SevenNet-0 (machine-learned potential) predicts that AgCo2NiF8 in No. 65 (remark: not the ground state) has a shear modulus (Hill average) of 19.15 GPa, a Young's modulus (Hill average) of 53.48 GPa, a Poisson's ratio (Hill average) of 0.396, a longitudinal speed of sound in a polycrystal of 4.858 km/s, a transverse speed of sound in a polycrystal of 2.013 km/s and an elastic Debye temperature of 290.0 K.